At the r²SCAN level, ZrCu4Al8 (I4/mmm) shows a density of states within about 0.4 eV of the Fermi level of 0.312 states/eV per atom.
At the BLYP level, Zr4GaB (P4/mcc) shows a density of states within about 0.4 eV of the Fermi level of 1.093 states/eV per atom.
At the OFR2 level, Ca4Ni4Si3Ge (R3) shows a density of states within about 0.4 eV of the Fermi level of 0.382 states/eV per atom.
At the DFT-LDA level, NbMoS4 (P-3m1) shows a density of states within about 0.4 eV of the Fermi level of 0.366 states/eV per atom.
At the r²SCAN level, Ru6Al4SiGe (C2/m) (+1% uniaxial strain along [100], other dimensions held) shows a density of states within about 0.4 eV of the Fermi level of 0.548 states/eV per atom, an energy relative to the unstrained cell of 1.582 meV/atom and a uniaxial stress, positive in tension of 3.904 GPa.
At the r²SCAN level, Mg6Rh8ZnCd (Cmmm) (lattice fixed to that of Mg6Pt8ZnCd) shows a density of states within about 0.4 eV of the Fermi level of 0.851 states/eV per atom.
According to r²SCAN, Si5C (Fmmm) has a density of states within about 0.4 eV of the Fermi level of 0.125 states/eV per atom.
At the rSCAN level, Ru12Al2In (I4/m) (remark: doubtful: the average over energy may be far from the value at the Fermi level itself, and can even change the other way) shows a density of states within about 0.4 eV of the Fermi level of 1.124 states/eV per atom.
At the DFT-LDA level, Mn2Ga2S5 (P-3m1) (NSP calculation) shows a density of states within about 0.4 eV of the Fermi level of 0.610 states/eV per atom.
According to r²SCAN, LaNi7O12 (Im-3) (remark: doubtful) has a density of states within about 0.4 eV of the Fermi level of 0.260 states/eV per atom and a spin polarisation near the Fermi level of 18.87 %.
According to r²SCAN, TiSn3S4Te4 (C2) ((100) in-plane biaxial strain of +0.75%) has a density of states within about 0.4 eV of the Fermi level of 0.345 states/eV per atom, an energy relative to the unstrained cell of 0.296 meV/atom and a mean in-plane stress, positive in tension of 0.259 GPa.
At the GGA-PBEsol level, Gd2Mn2O7 (C2/m) shows a density of states within about 0.4 eV of the Fermi level of 0.300 states/eV per atom, a spin polarisation near the Fermi level of 84.11 % and a largest spin moment on one atom of 6.824 μB.
At the TPSS level, C14 TaCo2 (P63/mmc) shows a density of states within about 0.4 eV of the Fermi level of 1.402 states/eV per atom.
According to GGA-PBEsol, La8Sc2Sb2SeS3 (C2/m) has a density of states within about 0.4 eV of the Fermi level of 1.111 states/eV per atom.
According to r2SCAN+D3(BJ), HfZrV2Se8 (P2/m) (pressurized to 1 GPa) has a density of states within about 0.4 eV of the Fermi level of 0.355 states/eV per atom, a spin polarisation near the Fermi level of 64.40 % and a largest spin moment on one atom of 1.458 μB.
At the r2SCAN+D4 level, C4N5O3 (P-1) (pressurized to 4.5 GPa) shows a density of states within about 0.4 eV of the Fermi level of 0.191 states/eV per atom.
According to GGA-PBEsol, Lu2CoGa8 (P4/mmm) has a density of states within about 0.4 eV of the Fermi level of 0.335 states/eV per atom.
According to HISS, Ti8AgPdZn2 (I4/mmm) (uniaxial [001] strain of -1%) has a density of states within about 0.4 eV of the Fermi level of 0.386 states/eV per atom.
According to r²SCAN, CuInSbO4 (Imma) has a density of states within about 0.4 eV of the Fermi level of 0.225 states/eV per atom.
According to HSE, BaNbSb2O8 (P-3m1) has a density of states within about 0.4 eV of the Fermi level of 0.151 states/eV per atom.
According to HSE, SrLa3Mg4 (I4/mmm) has a density of states within about 0.4 eV of the Fermi level of 0.877 states/eV per atom.
According to HSE, Sc3P2Bi (P63/mmc) (uniaxial [0001] strain of -4.5%) (remark: doubtful: the average over energy may be far from the value at the Fermi level itself, and can even change the other way) has a density of states within about 0.4 eV of the Fermi level of 0.263 states/eV per atom.
According to HSE12, Pb3Sn2HgTe6 (C2/m) has a density of states within about 0.4 eV of the Fermi level of 0.133 states/eV per atom.
At the HSE level, Pt4Ni3Sn (I4/mmm) (↑↓↑↓ spin stacking of (100) planes) shows a density of states within about 0.4 eV of the Fermi level of 0.389 states/eV per atom and a largest spin moment on one atom of 1.307 μB.